DFT results

* rutile (TiO₂), Ru at the Ti position, net magnetization 1 μB (q = -1), 0 μB (q = -2): HSE (remark: depends on the cell's size; the host also self-traps holes; such values missed their lab check) emission linewidth at 0 K for hole capture by the -2 charge state 0.44 eV
* 2H-AlN, complex formed by a H interstitial defect and O at the N position, net magnetization 1 μB (q = +1), 0 μB (q = 0): HISS (remark: one charge is never the lowest (negative U); such values missed their lab check) emission bandwidth at 0 K for electron capture by a center of charge +1 0.88 eV
* diamond cubic Si (#227), complex formed by a Cr interstitial defect and substitutional Au, net magnetization 3 μB (q = 0), 4 μB (q = -1): r²SCAN (remark: one charge would lose its carrier to a band; such values missed their lab check) emission linewidth at 0 K for hole capture by the -1 charge state 0.09 eV
* α-Al₂O₃ (#167), C at the Al position, net magnetization 1 μB (q = +2), 0 μB (q = +1): DD-r2SCAN (remark: such values missed their lab check) emission bandwidth at 0 K for electron capture by a center of charge +2 0.82 eV
* InGaZnO₄ (#10), complex formed by a Ga vacancy defect and W at the In position, cation-ordered model, 6-fold O-coordinated In site, mean neighbour distance 2.19 Å, spin moment 2 μB at charge +2 and 1 μB at charge +1: HSE (remark: such values missed their lab check) emission bandwidth at 0 K for electron capture by a center of charge +2 0.44 eV
* alpha-quartz SiO2 (P3221), C on O's site next to F on O's site, net spin 0 μB at charge +1 and 1 μB at charge 0: r²SCAN (remark: such values missed their lab check) emission bandwidth at 0 K for electron capture by a center of charge +1 0.63 eV
* 3C-SiC (F-43m), Pt on Si's site, net spin 2 μB at charge 0 and 3 μB at charge -1: HSE (remark: the spin is unsure; such values missed their lab check) emission linewidth at 0 K for hole capture by the -1 charge state 0.34 eV
* C (Fd-3m), Nb on C's site, net spin 1 μB at charge 0 and 2 μB at charge -1: HISS (remark: such values missed their lab check) emission bandwidth at 0 K for electron capture by a center of charge 0 0.16 eV, emission linewidth at 0 K for hole capture by the -1 charge state 0.15 eV
* rutile SnO₂ (#136), Mn at the Sn position, net magnetization 3 μB (q = 0), 4 μB (q = -1): DD-r2SCAN (remark: such values missed their lab check) emission linewidth at 0 K for hole capture by the -1 charge state 0.55 eV
* monoclinic ZrO₂ (#14), Cl at the O position, O site, CN = 3 (Zr), d_avg = 2.09 Å, M = 0 μB (q = +1), 1 μB (q = 0): DD-r2SCAN (remark: the host also self-traps holes; such values missed their lab check) emission linewidth at 0 K for hole capture by the 0 charge state 0.55 eV
* zinc blende GaSb, Ni at the Ga position, net magnetization 2 μB (q = -1), 1 μB (q = -2): HSE (remark: such values missed their lab check) emission linewidth at 0 K for hole capture by the -2 charge state 0.09 eV
* wurtzite GaN, complex formed by a Ga vacancy defect and S at the N position, net magnetization 2 μB (q = 0), 1 μB (q = -1): DD-r2SCAN (remark: such values missed their lab check) emission bandwidth at 0 K for electron capture by a center of charge 0 0.43 eV, emission linewidth at 0 K for hole capture by the -1 charge state 0.41 eV